Calculated properties

Q: What does r²SCAN+rVV10 give for NbCsBr3 (space group P63/mmc, hexagonal)?
A: The density is 4.95 g cm⁻³, the energy relative to competing phases is 58 meV/atom and the crystal binding energy relative to isolated atoms is 3.80 eV/atom.

Q: What does r²SCAN+rVV10 give for TiK2Br6 (space group P21/c, monoclinic)?
A: The density is 3.69 g cm⁻³, the energy relative to competing phases is -48 meV/atom and the crystal binding energy relative to isolated atoms is 3.41 eV/atom.

Task: estimate the r2SCAN result for NaPF6 (space group R-3).
Answer: density 2.77 g cm⁻³, energy relative to competing phases -126 meV/atom and crystal binding energy relative to isolated atoms 4.18 eV/atom
Experiment gives NaPF6 (Fm-3m) a density of 2.369 g/cm³ (298 K).

Task: estimate the r2SCAN result for TlLiO2 (space group I-42d, tetragonal).
Answer: density 7.36 g cm⁻³

Task: estimate the r2SCAN result for LuTe (space group P-6m2, hexagonal) (treated as non-magnetic).
Answer: density 9.09 g cm⁻³, crystal binding energy relative to isolated atoms 4.56 eV/atom and density of states at the Fermi level 1.01 per eV per atom

Q: What does r2SCAN give for Li4CrTiO6 (space group C2)?
A: The density is 3.62 g cm⁻³, the energy relative to competing phases is 19 meV/atom and the crystal binding energy relative to isolated atoms is 5.18 eV/atom.

Task: estimate the r2SCAN result for Ir2Sn3Te3 (space group R-3, rhombohedral).
Answer: density 8.92 g cm⁻³, energy relative to competing phases 38 meV/atom and crystal binding energy relative to isolated atoms 4.27 eV/atom

Task: estimate the r2SCAN result for InCdAcO4 (space group P4/nmm, tetragonal).
Answer: density 7.61 g cm⁻³, energy relative to competing phases 265 meV/atom, crystal binding energy relative to isolated atoms 4.71 eV/atom and density of states at the Fermi level 0.08 per eV per atom